{"compound": "formation of surface-bound Al(Me-amd) and CH3 species from adsorbed Al(Me-amd)(CH3) on the Al/Rh-terminated (110) facet of RhAl", "system": "Me-amd: N,N'-dimethylacetamidinate", "method": "r2SCAN+rVV10//rev-vdW-DF2", "remark": "the same calculation in rev-vdW-DF2 missed its lab check", "activation barrier from the adsorbed reactant [eV]": 0.66}
{"compound": "OH⁻ formation from gaseous TeO(OH) by electron-induced ion-pair dissociation, leaving TeO⁺", "method": "CCSD(T)//ωB97X-D3(BJ)", "remark": "not checked against measurements", "thermochemical threshold energy at 0 K [eV]": 10.15}
{"compound": "gas-phase reaction Rh(EtCp)(cod) → Rh(EtCp) + cod", "system": "cod: 1,5-cyclooctadiene", "method": "RPBE//PBE0-D3(BJ)", "remark": "not checked against measurements", "reaction enthalpy at 298 K [kJ/mol]": 292.4}
{"compound": "gas-phase dissociative electron attachment e⁻ + B(CH2tBu)Cl2 → BCl2⁻ + CH2tBu", "method": "r2SCAN-D4//ωB97X-D3(BJ)", "remark": "not checked against measurements", "thermochemical threshold energy at 0 K [eV]": 2.92}
{"compound": "a Si dangling bond (backed by three C) near the interface of SiO2 on the polar faces of 4H-SiC", "system": "0.8 Å into the 4H-SiC from interface 1, the Si face, (0001), of 4H-SiC against SiO2, total charge 0, reaction: Si• + HCl → Si-Cl + H", "method": "r2SCAN+rVV10", "remark": "one path at one site in one model; the released atom ends up bonded, not free; not checked against measurements", "energy of the transition state relative to the neutral dangling bond alone and HCl in the gas [eV]": 1.62, "energy of the final state relative to the neutral dangling bond alone and HCl in the gas [eV]": -0.79, "reaction energy from separated reactants to separated products [eV]": 1.33}
{"compound": "polar o-phase of HfO2 (Pca2₁)", "system": "(011) film, equibiaxial strain 0% (tensile positive)", "method": "HSE06 on r2SCAN+rVV10 geometries", "remark": "not checked against measurements", "calculated band gap [eV]": 6.14}
{"compound": "an isolated pair of neutral Br and Sb atoms", "system": "lowest electronic state found, relative to the separate atoms", "method": "scalar-relativistic r2SCAN", "remark": "not checked against measurements", "interaction energy (0.7 Å apart) [eV]": 891.4, "interaction energy (0.8 Å apart) [eV]": 543.2, "interaction energy (0.9 Å apart) [eV]": 334.2, "interaction energy (1 Å apart) [eV]": 211.9, "interaction energy (1.1 Å apart) [eV]": 138.5, "interaction energy (1.2 Å apart) [eV]": 92.42}
{"compound": "gaseous WH2F", "system": "name: fluorodihydridotungsten", "method": "B2GP-PLYP-D3(BJ)//ωB97X-D3(BJ)", "remark": "the doublet is spin-contaminated, so the true gap may differ much", "electronic energy of the doublet relative to the quartet [eV]": 0.51}
{"compound": "the reaction Ti(CH3CH(CH3)O)4(g) + 5/2 [AlH(CH3)2]2(g) → TiAl(s) + 4 Al(CH3CH(CH3)O)(CH3)2(g) + 3/2 H2(g) + 2 CH4(g)", "method": "optB88-vdW//rev-vdW-DF2", "remark": "this method missed its lab check, putting depositions too far uphill", "electronic reaction energy [eV]": 0.62, "reaction free energy with each gas at 1 bar (200 °C) [eV]": -2.07, "reaction free energy with each gas at 1 bar (300 °C) [eV]": -2.63, "reaction free energy with each gas at 1 bar (400 °C) [eV]": -3.18}
{"compound": "clean W(110) surface", "system": "S atom (bonded to H and C, and to 2 W of the surface) of intact adsorbed HexSH, coverage = 0.88/nm2", "method": "r2SCAN+rVV10", "remark": "at best metastable, as a reacted form is lower", "bond length S-H [Å]": 1.36, "bond length S-C [Å]": 1.84, "shortest bond length S-W (to the surface) [Å]": 2.42, "longest bond length S-W (to the surface) [Å]": 2.43, "height above the adsorbate-free surface's top heavy atom [Å]": 2.0}
{"compound": "hexagonal gallium(III) nitride", "system": "F-on-N substitution, 1E20 defects/cc, defect charge +2, free-carrier scattering off", "method": "r2SCAN + T-matrix and Boltzmann transport", "remark": "this method missed its lab check on dopants that give free carriers", "mean phonon-defect scattering rate from the mass change alone (1 THz) [ns⁻¹]": 0.00022, "mean phonon-defect scattering rate from the mass change alone (1.5 THz) [ns⁻¹]": 0.0011, "mean phonon-defect scattering rate from the mass change alone (2 THz) [ns⁻¹]": 0.0035, "mean phonon-defect scattering rate from the mass change alone (3 THz) [ns⁻¹]": 0.018, "mean phonon-defect scattering rate from the mass change alone (4 THz) [ns⁻¹]": 0.072, "mean phonon-defect scattering rate from the mass change alone (6 THz) [ns⁻¹]": 0.11}
{"compound": "gas-phase dissociation ZnH(OSiMe3)⁺ → ZnH + OSiMe3⁺ (rearranged)", "method": "ωB97M-V//ωB97X-D3(BJ)", "remark": "not checked against measurements", "dissociation energy at 0 K [eV]": 1.66}
{"compound": "perovskite BaTiO3 with 6 Zr for Ti in 8 formula units", "system": "one quasi-random cell, stress-free, space group P4mm, pseudocubic axes a ≤ b ≤ c, single domain at 0 K and fixed strain", "method": "r2SCAN+rVV10 with PBEsol's Born charges and ε∞", "remark": "this method missed its lab check; the cell is polar, so this may be a frozen ferroelectric's response; its symmetry isn't settled", "lowest principal static permittivity": 40.7, "middle principal static permittivity": 108, "highest principal static permittivity": 108}
{"compound": "isolated Ru⁰–Ag⁰ atom pair", "system": "head-on approach along the lowest potential curve found, at the stated c.m. energy", "method": "scalar-relativistic ωB97M-V", "remark": "not checked against measurements", "distance of closest approach (at 1000 eV) [Å]": 0.697, "distance of closest approach (at 3000 eV) [Å]": 0.4982}
{"compound": "Ga–Sc co-doped polar o-phase ZrO2 (Pca2_1) with Ga on 3.12% and Sc on 3.12% of cation sites, compensated by vacancies on 1.56% of O sites", "system": "stress-free, Zr30GaScO63 SQS supercell, one configuration", "method": "hybrid DFT (HSE06)", "mean static permittivity (at fixed strain)": 25.2, "static permittivity along the long axis a (at fixed strain)": 21.0, "static permittivity along b (at fixed strain)": 26.0, "static permittivity along the polar axis c (at fixed strain)": 28.4}
{"compound": "Hf0.5Zr0.5O2 with tungsten on 6.25% of its cation sites and charge-compensating vacancies on 3.12% of its cation sites, in the polar orthorhombic Pca2_1 phase", "system": "unstressed, a single quasi-random Zr15Hf14W2O64 supercell, uniform P reversal in which polar and spacer layers trade places", "method": "r2SCAN+rVV10", "remark": "this method missed its lab check; another path to the same state is lower; real films switch at far lower fields", "intrinsic coercive field from the path's steepest slope (forward) [MV/cm]": 13.5, "intrinsic coercive field from the path's steepest slope (backward) [MV/cm]": 13.3}